Calculated properties

Crystal & Space group & System & Method & Remark & Result \\
\hline
m-O2Zr & - & zirconium-site palladium, charge +1, spin 1/2, about C1 symmetry, nucleus: O with 3 Zr at 2.03 to 2.18 Å, 2.99 Å from the atom with the most spin & r2SCAN on HSE06 geometries & a lower, rearranged state exists; in a test radical the isotropic part was over 25% off the all-electron value & ¹⁷O isotropic hyperfine coupling constant -5.19 MHz; ¹⁷O dipolar hyperfine coupling T (A∥ = a_iso + 2T) -5.56 MHz \\
theta-Al2O3 & - & pair made of a hydrogen interstitial and a vacant aluminum site, charge 0, spin 1, on the Al site with 4 O at a mean 1.77 Å, about C1 symmetry, nucleus: O with 4 Al at 1.80 to 2.03 Å, 2.64 Å from the atom with the most spin & DD-PBE0 on HSE06 geometries & - & ¹⁷O isotropic hyperfine coupling constant -3.62 MHz; ¹⁷O dipolar hyperfine coupling T (A∥ = a_iso + 2T) -2.51 MHz; ¹⁷O CQ -0.99 MHz; spin-up minus spin-down electron count in the atom's Voronoi cell 0.025 electrons \\
monoclinic HfO2 & - & pair made of hafnium-site yttrium and hafnium-site tin, charge 0, spin 1/2, about C1 symmetry, nucleus: O with 1 Sn at 2.01 Å, 1 Hf at 2.10 Å, 1 O at 2.23 Å and 1 Y at 2.39 Å, 2.23 Å from the atom with the most spin & HSE06 & - & ¹⁷O isotropic hyperfine coupling constant -41.9 MHz; ¹⁷O dipolar hyperfine coupling T (A∥ = a_iso + 2T) -58.2 MHz; ¹⁷O CQ 6.48 MHz; asymmetry of the EFG tensor 0.73; spin-up minus spin-down electron count in the atom's Voronoi cell 0.357 electrons; net s-electron spin within the atom's projector augmented-wave sphere 0.008 electrons \\
β-Ga2O3 & C2/m, No. 12 & pair made of gallium-site indium and gallium-site iron, charge 0, spin 5/2, on the Ga site with 6 O at a mean 2.00 Å and the Ga site with 6 O at a mean 2.00 Å, about C1 symmetry, nucleus: O with 2 Ga at 1.84 Å and 1 Fe at 1.97 Å, 1.97 Å from the atom with the most spin & r2SCAN on HSE06 geometries & in a test radical the isotropic part was over 25% off the all-electron value & ¹⁷O isotropic hyperfine coupling constant -18.1 MHz; ¹⁷O dipolar hyperfine coupling T (A∥ = a_iso + 2T) -1.84 MHz \\
ordered Hf0.5Zr0.5O2 & Pc, No. 7 & pair made of hafnium-site tungsten and hafnium-site silicon, polar orthorhombic phase, Hf and Zr in alternate (001) planes, charge +1, spin 1/2, about C1 symmetry, nucleus: O with 1 W at 2.08 Å and 2 Zr at 2.11 to 2.17 Å, 2.08 Å from the atom with the most spin & DD-PBE0 on HSE06 geometries & - & ¹⁷O isotropic hyperfine coupling constant -0.94 MHz; ¹⁷O dipolar hyperfine coupling T (A∥ = a_iso + 2T) -5.66 MHz; ¹⁷O CQ -1.70 MHz; spin-up minus spin-down electron count in the atom's Voronoi cell 0.040 electrons \\